According to PBEsol on r²SCAN+rVV10 geometries, an unsupported (100) nanosheet comprising 6 cationic layers of antipolar Pbca-Hf0.5Zr0.5O2 (clean film at a biaxial strain of +1.5%, Hf planes alternating with Zr planes, indexed to a 10.0 × 5.2 × 5.1 Å bulk cell) (remark: not checked against measurements; it may have no barrier to the lower form; only metastable) has an E_surf (mean of both faces, relative to the equally strained crystal) of 1.73 J/m^2, a relative energy (unstrained monoclinic P21/c bulk taken as zero) of 555.6 meV per cation and a magnitude of the vacuum-level offset between the two faces of 0.00 eV. According to LDA on r²SCAN+rVV10 geometries, a nonpolar o-phase (Pbcn) ZrO2 (010) film with 6 layers of metal ions and vacuum on both sides (indices based on a 5.0 × 5.6 × 5.2 Å unit cell, bare surfaces) (remark: not checked against measurements; the Pbcn crystal isn't quite a minimum; it may have no barrier to the lower form; only metastable) has an E_surf (mean of both faces) of 2.64 J/m^2 and a ΔE_tot w.r.t. the bulk P21/c phase of 914.2 meV per cation. According to PBEsol on r²SCAN+rVV10 geometries, a nonpolar o-phase (Pbcn) HfO2 (111) film with 5 layers of metal ions and vacuum on both sides (clean surfaces, biaxial strain ε = +3%, indices of the 4.9 × 5.7 × 5.2 Å bulk cell) (remark: not checked against measurements; it may have no barrier to the lower form; only metastable) has an E_surf (mean of both faces, relative to the equally strained crystal) of 1.35 J/m^2, a relative energy (unstrained monoclinic P21/c bulk taken as zero) of 625.0 meV per cation and a magnitude of the vacuum-level offset between the two faces of 0.00 eV.